Simulation summary

compound & case & method & number of atoms left out of place (interstitial, shifted or on another element's site) & number of atoms that took a like atom's site & final distance of the struck atom from its site [Å] \\
\hline
Sb$_{2}$Te$_{3}$ (antimony(III) telluride) & Te recoil, tetradymite structure, bonded to 3 Sb, 140-atom cell at 0 K, at r2SCAN+rVV10's lattice, kicked about 3° off [0001], 53° from pointing at a bonded neighbour, on a line that passes 2.3 Å from the Te atom 3.8 Å ahead, one trajectory after a recoil of 11.9 eV & r2SCAN molecular dynamics & 1 & 0.00 & 0.0 \\